rhombohedral Cu5Rh3 in R-3m, neutral Rh_Cu defect (site 3 of 3), 32-atom cell, Cu-rich by PBEsol -> formation energy 0.21 eV
monoclinic ZnCd2S2Te (010) surface in Cm, 6.2 Å film by HISS+SOC -> calculated direct gap E_g,dir 2.987 eV
tetragonal Ag4Au in I4/m by PBEsol (remark: without LO-TO splitting) -> top zone-centre optical mode 158 cm-1
orthorhombic Au2ScMgSi2 in Amm2, Sn_Si defect, 1 in 8 by HSE12 -> density of states within about 0.4 eV of the Fermi energy 0.233 states/eV per atom